Calculated properties

Compound, Case, Theory, Remark, Result
amorphous SiO2 with 1.4 free OH per nm², "etch step (*O)Si(OH)3 + H2O(g) → *OH + Si(OH)4(g) (H2O breaking the last Si-O back bond; once the site has reacted with 2 H2O), at the Si that starts bonded to O at 1.61, O at 1.63, O at 1.63 and O at 1.63 Å, whose 1.63 Å bond breaks, 1.45 nm² cell", HSE06-D3(BJ)//r²SCAN+rVV10, "one patch of a glass that a learned potential made; one site of one small amorphous model; the reference surface relaxed to a lower form; the surface is metastable, as it has a lower form", "theoretical gap between the highest occupied and lowest unoccupied levels of the thin slab before reaction, including surface states 6.90 eV; position of the slab's highest filled level prior to reaction, with the vacuum level set to zero -8.82 eV; vacuum-aligned LUMO level of the starting slab -1.91 eV; theoretical electronic gap of the thin slab model at the TS geometry, counting surface states 6.88 eV; theoretical Eg (thin slab with surface states, after the step, any gaseous product desorbed) 6.79 eV; highest occupied eigenvalue of the reacted slab, referenced to the vacuum level, with no gas-phase products present -8.38 eV"
4H-SiC(0001) with a full monolayer of hydrogen atop the surface silicon atoms, "Cl atom (in ClF, which has no bond to the surface; bonded to F) of reacted ClF3 (split into ClF (with no bond to the surface) and 2 × F (on Si)), adsorbed at an areal density of 1.02/nm²", r²SCAN+rVV10, other products may be lower, d(Cl–F) 1.69 Å; vertical offset Δz from the highest non-H atom of the pre-adsorption surface 3.2 Å
hexagonal lanthanum oxide, "Zr_La-Si_La complex, charge +1, spin 1/2, about Cs symmetry, nucleus: La with 7 O at 2.37 to 2.65 Å, 3.6 Å from the atom with the most spin, mean of 2 alike", DD-PBE0 on HSE06 geometries, hardly checked against measurements for such a metal; this charge is never the stable one; the isotropic part lacks core polarization, isotropic hyperfine constant a_iso of ¹³⁹La 2.56 MHz; b(¹³⁹La) (A∥ = a_iso + 2b) 4.05 MHz
interfacial O vacancy in Al-doped HfO2/SiO2 on Si(001), "0.8 Å into the amorphous SiO2 from interface 2, the first interface of SiO2 with HfO2, total charge 0, reaction: Si-Si + HF → Si-F + H-Si", RPBE, one path at one site in one model; may include a change elsewhere in the stack; not checked against measurements, relative energy of the initial state (zero: separated neutral site and HF gas molecule) 0.36 eV; transition-state energy relative to the isolated neutral site and gas-phase HF 1.22 eV; final-state energy relative to the isolated neutral site and gas-phase HF -0.67 eV
hydrogen-terminated germanium (110) with one Ge-H bond per top-layer atom, "etch step (*Ge)(*GeH)2Ge(OH) + H2O(g) → (*GeH)2Ge(OH)2 + *GeH (H2O breaking the Ge-Ge back bond), 1.36 nm² slab model", r²SCAN+rVV10, "its k-points omit Γ, so the gap may be too wide", "theoretical gap between the highest occupied and lowest unoccupied levels of the thin slab before reaction, including surface states 2.12 eV; theoretical thin-slab band gap including surface states with the products adsorbed 2.14 eV"
non-crystalline Ga-Zn oxide of metal composition Ga:Zn = 2:1, "Ga atom (bonded to 4 O; 3.39 Å from the defect) at an O vacancy (charge +2; the missing O was bonded to 2 Ga and 1 Zn; nearest metals Ga at 2.0 Å, Ga at 2.3 Å, Zn at 2.5 Å, Ga at 3.1 Å and Ga at 3.4 Å)", HSE06 on r²SCAN geometries, such values missed their lab check; a learned potential made the glass; includes a lasting rearrangement of the glass, ⁷¹Ga quadrupolar coupling constant C_Q -17.5 MHz
bare α-Al2O3(1-102) slab, "etch step *OH + *OH → *O + H2O(g) (H2O forming from OH and a neighbouring OH; once the site has reacted with 2 HCl), 1.22 nm² slab model", r²SCAN+rVV10, the initial surface may have a lower form, "theoretical gap between the highest occupied and lowest unoccupied levels of the thin slab before reaction, including surface states 4.72 eV"
SiH2Cl2 adsorbed on Si-terminated tetragonal WSi2(112) precovered with 18.5 W per nm², 1.24 nm² cell, optB88-vdW//rev-vdW-DF2, the same calculation in rev-vdW-DF2 missed its lab check on clean surfaces; the surface itself rearranges; an adsorbed state may be short-lived; it may split as it lands; the layer is metastable; it binds differently on the clean surface, change in adsorption energy relative to the clean surface (positive = weaker binding) -3.31 eV